Simulation summary

r²SCAN gives Zn_Hf near the a-HfO2/a-InGa3Zn2O8 interface (1.3 Å into amorphous HfO2 from interface 2, site bonded to 6 O, E_F at the VBM of amorphous InGa3Zn2O8, vs hcp Zn and hcp Hf) (remark: one site in one model; not checked against measurements) a formation energy (charge 0) of 9.63 eV and a formation energy (charge -1) of 10.06 eV.
optB88-vdW//rev-vdW-DF2 predicts that H adatom on Si-terminated Mo3Si(110) at an Si precoverage of 11.8 nm⁻² (slab cell with a surface area of 1.35 nm²) (remark: the same calculation in rev-vdW-DF2 missed its lab check on clean surfaces; the surface itself rearranges) has a formation energy (against H2(g)) of -0.25 eV and a change in adsorption energy from the clean surface (positive if weaker) of -0.23 eV.
rev-vdW-DF2 gives BF2 on Ir(100) (remark: this method missed its lab check) a formation energy (against HF(g), BH3(g) and H2(g)) of -3.88 eV.
HISS predicts that Si_Al near the a-Al2O3/a-SiO2 interface (1.7 Å into the amorphous Al2O3 from interface 2, at a site bonded to 4 O, Fermi level at the VBM of amorphous Al2O3, against Si and fcc Al) (remark: one site in one model; includes a wider rearrangement of the stack; not converged with the cell's size; an unsure charge correction; a hybrid's energy for a metal is a doubtful reference; not checked against measurements) has a formation energy (charge -1) of 7.74 eV.
HSE predicts that near-interface O interstitial in HfSiO4/Si(001) (0.8 Å into the Si from interface 2, the lower (001) face of Si against HfSiO4, bonded to 2 Si at charge 0, bonded to 1 Hf + 1 Si at charge -2, Fermi level at the VBM of Si, against O2 molecules) (remark: one site in one model; includes a wider rearrangement of the stack; the defect moves or rebonds away from this site; its depth differs with its charge; not checked against measurements) has a formation energy (charge -2) of -1.01 eV.
RPBE//rev-vdW-DF2 gives AlH(CH3) adsorbed on Al-terminated γ-TiAl(110) precovered with 3.7 CH3CH(CH3)O per nm² (slab cell with a surface area of 1.37 nm²) (remark: the same calculation in rev-vdW-DF2 missed its lab check on clean surfaces; the layer rearranges into a higher form than its reference, and a lower one may exist; the search may have missed a lower arrangement of the layer) a formation energy (against Al(s) and CH4(g)) of 0.01 eV and a change in adsorption energy from the clean surface (positive if weaker) of -0.01 eV.
rev-vdW-DF2 gives CH2 adsorbed on Mo(110) precovered with 4.5 N(CH3)2 per nm² (1.12 nm² cell) (remark: this method missed its lab check on clean surfaces; the layer rearranges into a higher form than its reference, and a lower one may exist) a formation energy (against CH4(g) and H2(g)) of 0.52 eV and a change in adsorption energy from the clean surface (positive if weaker) of 0.28 eV.
rev-vdW-DF2 gives Al(CH3)2 on Al-terminated Al3Ta(110) with a preadsorbed N(CH3)2 density of 3.6 × 10¹⁴ cm⁻² (slab cell with a surface area of 1.4 nm²) (remark: this method missed its lab check on clean surfaces; the layer rearranges into a higher form than its reference, and a lower one may exist) a formation energy (against Al(s), CH4(g) and H2(g)) of 0.84 eV and a change in adsorption energy from the clean surface (positive if weaker) of 0.16 eV.